Computed values

dielectric-dependent PBE0 gives a-BTaO4 on top of GaN (remark: a learned potential made the glass) a calculated gate dielectric bandgap of 6.52 eV.
r2SCAN+rVV10 with HSE06 band edges gives cubic NaF (100)/orthorhombic YF3 (010) a valence band offset ΔE_v (positive if lower in YF3) of 0.819 eV and a conduction band offset ΔE_c (positive if lower in YF3) of -0.659 eV.
r2SCAN+rVV10 gives a vertical MoSTe/PdSe2 heterostructure of monolayers an E_bind of 16.4 meV/Å^2, an interlayer distance d of 3.53 Å and an interfacial dipole of -0.152 eV.
r2SCAN+rVV10 gives the ZrSiSe/1L TiS3 junction a W_ad (unrelaxed) of 0.304 J m⁻², a monolayer–substrate separation of 3.33 Å, a WF of the contact of 4.90 eV and a vacuum-level shift ΔE_vac upon sheet adsorption of 0.180 eV.
DFT (r2SCAN) predicts that β-MoB2 in R-3m (partner: Cu(001), face: (0 0 1)) has a W_adh with Cu(001) (DFT, r²SCAN) of 3.54 J m⁻² and a wetting ratio W_ad/2γ with Cu(001) (r²SCAN) of 1.01.
r2SCAN+rVV10 with HSE06 band edges predicts that TiO2 (110) [P42/mnm]/tetragonal GeO2 (110), fit 2 has a valence band offset ΔE_v (positive if lower in GeO2) of 0.0827 eV and a conduction band offset ΔE_c (positive if lower in GeO2) of -0.292 eV.
r2SCAN+rVV10 gives Fm-3m Ir(100) on Pnma NiSi(001) a work of separation of 5.13 J m⁻², a minimum atom–atom distance between film and substrate of 2.30 Å and a work function of Ir minus that of NiSi of 1.11 eV.
HSE06 + SOC gives InxGa1−xAs (x = 0.875)/AlAs1−xSbx (x = 0.4375) on a (001) In0.375Al0.625As substrate a conduction band offset ΔE_c (positive if lower in In0.875Ga0.125As) of 0.958 eV, a valence band offset ΔE_v (positive if lower in AlAs0.5625Sb0.4375) of 0.172 eV, a calculated bandgap of In0.875Ga0.125As of 0.376 eV and a calculated bandgap of AlAs0.5625Sb0.4375 of 1.51 eV.
r2SCAN+rVV10 predicts that cubic ZrO2 (111)/hexagonal Sc2O2S (0001) has a work of separation of 2.27 J m⁻², a minimum atom–atom distance between film and substrate of 2.10 Å and an interfacial dipole of 0.678 eV.
r2SCAN+rVV10 predicts that P42/mnm ZnF2(100) on Cmcm Ta3N5(001) has a work of separation of 1.18 J m⁻², a minimum atom–atom distance between film and substrate of 1.96 Å and an interfacial dipole of 1.29 eV.
r2SCAN+rVV10 predicts that P63mc CdS(10-10) on Pmn21 Ag3PSe4(010) has a work of separation of 0.689 J m⁻², a minimum atom–atom distance between film and substrate of 2.49 Å and an interfacial dipole of 0.373 eV.
r2SCAN+rVV10 with HSE06 band edges predicts that B1 KF (100)/monoclinic Li3TaO4 (001) has a valence band offset ΔE_v (positive if lower in Li3TaO4) of -1.92 eV and a conduction band offset ΔE_c (positive if lower in Li3TaO4) of 0.320 eV.
r2SCAN+rVV10 gives cubic VH2 (111)/cubic BaTe (100) (remark: this method failed a lab check: work of separation) a work of separation of 0.525 J m⁻².
r2SCAN+rVV10 with HSE06 band edges predicts that tetragonal Ca2ZnN2 (001)/monoclinic ScNbO4 (010) has a valence band offset ΔE_v (positive if lower in ScNbO4) of 3.72 eV and a conduction band offset ΔE_c (positive if lower in ScNbO4) of 0.179 eV.
r2SCAN+rVV10 with HSE06 band edges gives an orthorhombic YGe (010)/SiO2 (100) [P41212] Schottky contact (remark: this method failed a lab check: a barrier's change between two metals on one substrate) a Φ_Bn of 2.67 eV and a Φ_Bp of 4.88 eV.
the RPA on the rivals' mixture (on r2SCAN's orbitals) predicts that monoclinic Zr9O10 in C2 has an E_RPA(compound) − E_RPA(competing phases) of 38 meV/atom.